Calculated properties

compound	space group	system	theory	magnetic moment [Bohr magnetons per atom]
tetragonal Sc$_3$TiIn$_4$	I4/mmm	-	PBEsol+SOC	0.18
MnCo5Ni2	I4/mmm	-	PBEsol+SOC	1.54
monoclinic HfVSe$_4$	P2/m	-	HSE06+D3(BJ)	0.21
trigonal HfV$_2$S$_3$Se$_3$	P3m1	on the lattice of HfSn2S3Se3	rev-vdW-DF2	0.25